{"formula": "clean (111) surface of rhodium", "case": "Ga atom (in a molecule with no bond to the surface; bonded to 3 C) of intact adsorbed GaEt3, adsorbed at an areal density of 1.01/nm²", "xc": "r²SCAN ΔSCF on r²SCAN+rVV10 geometries", "remark": "its lab check passed, but had no case like this; its calibration, in a metal, may not carry over; at best metastable, as a reacted form is lower; a charge-transfer final state, so the main line may lie higher", "Ga 2p3/2 binding energy (referenced to the Fermi level, calibrated to one measured line) [eV]": 1117.11}
{"formula": "bare β-Ga2O3(010)", "case": "surface Ga atom (bonded to 3 O, and to F of the adsorbate; 0.1 Å below the adsorbate-free surface's top heavy atom; one of 2 alike) beside reacted WF6 (split into F5W (on Ga and O) and F (on Ga)), coverage 0.73 per nm²", "xc": "PBEsol ΔSCF on r²SCAN+rVV10 geometries", "remark": "its lab check passed, but had no case like this; the surface is metastable, as it has a lower form; its calibration, in a metal, may not carry over; other products may be lower", "Ga 2p3/2 core ionization energy (relative to the vacuum level of the surface with no adsorbate, calibrated using one experimental peak) [eV]": 1123.02}
{"formula": "clean GaAs(110) slab", "case": "surface Ga atom (bonded to 3 As, and to N of the adsorbate; 0.2 Å below the adsorbate-free surface's top heavy atom) beside the adsorbed product of the step N2H4 → NHNH2* + H* (N2H4 dissociates at a bond to H), adsorbed at an areal density of 0.74/nm²", "xc": "r²SCAN ΔSCF on r²SCAN+rVV10 geometries", "remark": "its lab check passed, but had no case like this; its calibration, in a metal, may not carry over; the product may have lower forms", "Ga 2p3/2 core ionization energy (relative to the vacuum level of the surface with no adsorbate, calibrated using one experimental peak) [eV]": 1121.77}
{"formula": "clean GaN(101̄0) slab", "case": "surface Ga atom (bonded to 3 N, and to F of the adsorbate; 0.2 Å below the adsorbate-free surface's top heavy atom) beside reacted hexafluoroacetylacetone (enol) (split into C5HF6O2 (on Ga and N) and H (on N)), adsorbed at an areal density of 1.01/nm²", "xc": "HSE06 ΔSCF on r²SCAN+rVV10 geometries", "remark": "its lab check passed, but had no case like this; its calibration, in a metal, may not carry over; other products may be lower", "Ga 2p3/2 core ionization energy (relative to the vacuum level of the surface with no adsorbate, calibrated using one experimental peak) [eV]": 1122.98}
{"formula": "dimerized Ge(100) (2×1) with a monolayer of H, one on each dimer atom", "case": "Ga atom (in C2H6Ga; bonded to 2 C, and to Ge of the surface) of reacted GaMe3 (split into C2H6Ga (on Ge) and CH3 (on Ge)), adsorbed at an areal density of 0.78/nm²", "xc": "PBEsol ΔSCF on r²SCAN+rVV10 geometries", "remark": "its lab check passed, but had no case like this; its calibration, in a metal, may not carry over; other products may be lower", "Ga 2p3/2 core ionization energy (relative to the vacuum level of the surface with no adsorbate, calibrated using one experimental peak) [eV]": 1121.76}
{"formula": "a-InGaZnO₄ (6.9 OH/nm²)", "case": "surface Ga atom (bonded to 4 O; 4.7 Å below the adsorbate-free surface's top heavy atom) beside the adsorbed product of the step O-Sn(OMe)3* + H2O → O-Sn(OH)(OMe)2* + MeOH (earlier: Sn(OMe)4 monomer binds at O-H and loses OMe as MeOH), adsorbed at an areal density of 0.86/nm²", "xc": "PBEsol ΔSCF on r²SCAN+rVV10 geometries", "remark": "its lab check passed, but had no case like this; one small patch, and a learned potential made the glass; the surface is metastable, as it has a lower form; its calibration, in a metal, may not carry over; the product may have lower forms", "Ga 2p3/2 core ionization energy (relative to the vacuum level of the surface with no adsorbate, calibrated using one experimental peak) [eV]": 1121.46}
{"formula": "bare anatase TiO2(101)", "case": "Ga atom (bonded to 3 C, and to O of the surface) of intact adsorbed GaEt3, coverage 0.86 per nm²", "xc": "r²SCAN ΔSCF on r²SCAN+rVV10 geometries", "remark": "its lab check passed, but had no case like this; its calibration, in a metal, may not carry over", "Ga 2p3/2 core ionization energy (relative to the vacuum level of the surface with no adsorbate, calibrated using one experimental peak) [eV]": 1121.26}
{"formula": "clean In₀.₅Ga₀.₅As(110) slab", "case": "surface Ga atom (bonded to 3 As, and to O of the adsorbate; 0.6 Å below the adsorbate-free surface's top heavy atom) beside intact adsorbed acetic acid, adsorbed at an areal density of 0.69/nm²", "xc": "r²SCAN ΔSCF on r²SCAN+rVV10 geometries", "remark": "its lab check passed, but had no case like this; the alloy is an ordered stand-in; its calibration, in a metal, may not carry over", "Ga 2p3/2 core ionization energy (relative to the vacuum level of the surface with no adsorbate, calibrated using one experimental peak) [eV]": 1121.93}